Simulation summary

[optB88-vdW//rev-vdW-DF2] orthorhombic Rh2Si (101) surface [#62], outer planes as cut: Si/Si/Rh/Rh at depths of 0.0/1.0/1.3/1.5 Å, axes: 5.5 × 3.9 × 7.4 Å (remark: not checked against measurements): work function = 4.90 eV
[DFT-r2SCAN] Ru [P63/mmc], (10-11) surface, 16.4 Å slab, relaxed in the 1×1 cell, cut between atomic planes 1.71 Å apart: work function = 4.95 eV [experiment: Ru (hexagonal close packed, P63/mmc): work function 4.71 eV]
[optB88-vdW//rev-vdW-DF2] monoclinic CuAl (111) surface [#12], outer planes as cut: Cu2/Al/Al/Cu at depths of 0.0/0.3/0.4/1.1 Å, axes: 12.1 × 4.1 × 6.9 Å (remark: not checked against measurements): work function = 4.63 eV
[DFT-PBEsol] (110)-oriented Ir: work function = 5.07 eV
[rev-vdW-DF2] orthorhombic Ni2Si (110) surface [#62], outer planes as cut: Si/Si/Ni/Ni at depths of 0.0/0.2/0.4/0.7 Å, axes: 5.0 × 3.7 × 7.0 Å (remark: not checked against measurements): work function = 5.03 eV [experiment: Ni2Si (Pnma): work function 4.94 eV]
[r2SCAN+rVV10] bare NiSi(010), in the setting Pnma, whose b is the shortest axis (remark: the thin slab distorts; the surface is metastable, as it has a lower form): work function = 4.81 eV
[r2SCAN+rVV10 on rescaled PBEsol geometries] cubic Cu (501) surface [#225], non-reconstructed, misoriented from the (100) plane (remark: not checked against measurements): work function = 4.48 eV [experiment: Cu (Fm-3m): work function 4.48 eV (approximate, photoelectric threshold)]
[DFT-PBEsol] Ta(110) with 1/4 ML of substitutional Cu in the topmost layer (remark: the added element's arrangement is assumed): work function = 4.44 eV
[RPBE//rev-vdW-DF2] tetragonal WSi2 (213) surface [#139], axes: 3.2 × 3.2 × 7.9 Å (remark: not checked against measurements): work function = 4.19 eV [experiment: WSi2 (I4/mmm): work function 4.62 eV]
[DFT-PBEsol] hexagonal Co [#194], cleavage along a (0001) plane decorated with H interstitials, H coverage 4.78 atoms nm⁻² or 1 per 4 primitive 1×1 cells, no net cell charge, cleavage through a 1.98 Å interlayer gap, H on the relaxed free surface after separation: work function (of the face with H) = 5.08 eV
[optB88-vdW//rev-vdW-DF2] orthorhombic PtSi (011) surface [#62], outer planes as cut: Si2/Si2/Pt2/Pt2 at depths of 0.0/1.0/1.9/2.2 Å, axes: 5.7 × 3.6 × 6.0 Å (remark: not checked against measurements; the surface reconstructs far from this termination): work function = 4.46 eV [experiment: PtSi (Pnma): work function 5.4 eV (300 K)]
[rev-vdW-DF2] ZrSi2 [Cmcm], (130) surface, outer planes as cut: Si/Si/ZrSi/Si at depths of 0.0/1.5/1.7/2.7 Å, axes: 3.7 × 14.8 × 3.7 Å (remark: not checked against measurements; the surface reconstructs far from this termination): work function = 4.45 eV [experiment: ZrSi2 (Cmcm): work function 3.8 eV (298 K)]